First-principles data

## gas-phase ion-pair formation e⁻ + Sb(vinyl)2 → Sb(vinyl)⁺ + C2H3⁻ + e⁻
PBE0-D3(BJ)//ωB97X-D3(BJ) results
remark: not checked against measurements
0 K thermochemical threshold energy: 10.03 eV